Within r2SCAN+rVV10 with HSE06 band edges, a cubic NbIr$_{3}$(110) contact on cubic ZnTe(110), lattice match 2 (remark: this method failed a lab check: a barrier's change between two metals on one substrate) is found to have an electron barrier height of 0.974 eV and a hole barrier height of 1.06 eV.
Within r2SCAN+rVV10 with HSE06 band edges, cubic NaI(100) on an orthorhombic Si$_{2}$CN$_{4}$(100) substrate is found to have a valence-band offset (NaI minus Si$_{2}$CN$_{4}$) of 0.573 eV and a conduction-band offset (NaI minus Si$_{2}$CN$_{4}$) of -0.727 eV.
Pt3Al on amorphous SiO2 was studied in r2SCAN (remark: a learned potential made the glass), where its WF_eff equals 4.84 eV, its work function of the metal surface exposed by separating the interface equals 5.13 eV and its work of separation W$_{sep}$ without relaxation equals 0.465 J m⁻².
Within r2SCAN+rVV10 with HSE06 band edges, Fm-3m SrF2(111) on I-4 InPS4(100) is found to have a valence-band offset (SrF$_{2}$ minus InPS$_{4}$) of -2.06 eV and a conduction-band offset (SrF$_{2}$ minus InPS$_{4}$) of 3.54 eV.
Within r2SCAN+rVV10 with HSE06 band edges, tetragonal MgF$_{2}$(110) on an orthorhombic PtO$_{2}$(110) substrate is found to have a valence-band offset (MgF$_{2}$ minus PtO$_{2}$) of -3.40 eV and a conduction-band offset (MgF$_{2}$ minus PtO$_{2}$) of 4.12 eV.
cubic GaP(110) with a tetragonal MoO$_{2}$(101) overlayer was studied in r2SCAN+rVV10 (remark: this method failed a lab check: work of separation), where its work of separation equals 0.981 J m⁻².
Within LDA, the PaNi$_{2}$OsBe$_{2}$(221) surface [Cmmm] (spin-restricted) is found to have an E$_{vac}$ − E$_{F}$ of 4.43 eV.
ordered NaMg$_{1.2}$Zn$_{0.8}$AlS$_{4}$ [Pc] was studied in r2SCAN, where its magnetic moment per atom equals 0.00 Bohr magnetons per atom.
monoclinic Y$_{2}$S$_{3}$(10$\bar{1}$) on a cubic PbTiO$_{3}$(100) substrate was studied in r2SCAN+rVV10 with HSE06 band edges, where its valence-band offset (Y$_{2}$S$_{3}$ minus PbTiO$_{3}$) equals 0.631 eV and its conduction-band offset (Y$_{2}$S$_{3}$ minus PbTiO$_{3}$) equals 0.266 eV.
cubic SrCl$_{2}$(111) on an orthorhombic ScAlN$_{2}$(010) [wurtzite (10-10)] substrate, lattice match 3 was studied in r2SCAN+rVV10 with HSE06 band edges, where its valence-band offset (SrCl$_{2}$ minus ScAlN$_{2}$) equals -1.99 eV and its conduction-band offset (SrCl$_{2}$ minus ScAlN$_{2}$) equals 0.447 eV.
cubic BaO(100) with a cubic LaPt$_{2}$(100) overlayer was studied in r2SCAN+rVV10 (remark: this method failed a lab check: work of separation), where its work of separation equals 1.41 J m⁻².
Within r2SCAN+rVV10 with HSE06 band edges, Fm-3m MgS(100) on R-3m Bi2GeTe4(0001) is found to have a valence-band offset (MgS minus Bi$_{2}$GeTe$_{4}$) of -0.736 eV and a conduction-band offset (MgS minus Bi$_{2}$GeTe$_{4}$) of 2.75 eV.